Simulation summary

When MgIr6Ga6 (P6/mmm) is calculated with DFT (PBEsol), the lattice constant a is 5.399 angstrom, the c-axis lattice parameter is 8.049 angstrom, the mass per unit volume is 13.04 g/cc, the average nearest-neighbor distance ⟨d_NN⟩ is 2.548 angstrom, the smallest first-neighbour distance of iridium is 2.528 angstrom and the longest Ir–X distance (X = first-shell neighbor) is 2.811 angstrom.
We ran DFT (PBEsol) on rutile VO2 (P42/mnm) (-1% uniaxial strain along [001]) and found that its total magnetic moment per atom is 0.32 μB/atom.
When MnVO₃ (R-3) (at p = 1.5 GPa) is calculated with r2SCAN meta-GGA, the maximum local spin moment is 4.301 μ_B.
We ran DFT (PBEsol) on ZrS₂ (P2₁/c) and found that its minimum Zr–neighbor distance d_min is 2.476 angstrom.
We ran PBE0@PBE on CsRbPbCl₆ (F-43m) and found that its calculated band gap E_g is 3.16 eV.
We ran DFT (PBE) on hexagonal La₂O₃ (ε_[11-20] = +3%, uniaxial) and found that its calculated band gap E_g is 3.78 eV. When unstrained La2O3 (P-3m1) is measured, the band gap is 6.0 eV.
We ran HSE03 on Sc2H3P3O9 (P63/m) and found that its calculated band gap E_g is 6.38 eV.
We ran DFT (PBEsol) on Mn₃ISn₂N (R3m) and found that its total magnetic moment per atom is 0.72 μB/atom.